Calculated properties

orthorhombic Hf4GaN2 in Cmcm, dilute limit of P doping by DFT-r2SCAN -> enthalpy of solution of P substituting for N -1.43 eV, ΔH_sol(P on N site) at saturation 1.10 eV, volume change per P atom substituting for N 13.9 Å³
hexagonal InHf3N2 in P63/mmc, dilute limit of P doping by DFT-r2SCAN -> enthalpy of solution of P substituting for N -0.83 eV, ΔH_sol(P on N site) at saturation 1.71 eV, volume change per P atom substituting for N 13.4 Å³
hexagonal TaN in P-62m, dilute limit of P doping by DFT-r2SCAN -> enthalpy of solution of P substituting for N 1.99 eV, ΔH_sol(P on N site) at saturation 3.66 eV, volume change per P atom substituting for N 11.7 Å³
orthorhombic Zr2TiN3 in Immm, dilute limit of P doping by DFT-r2SCAN -> enthalpy of solution of P substituting for N 0.48 eV, ΔH_sol(P on N site) at saturation 2.61 eV, volume change per P atom substituting for N 12.3 Å³
monoclinic W2N3 in Cm, dilute limit of P doping by DFT-r2SCAN -> enthalpy of solution of P substituting for N 1.08 eV, ΔH_sol(P on N site) at saturation 1.85 eV, volume change per P atom substituting for N 5.6 Å³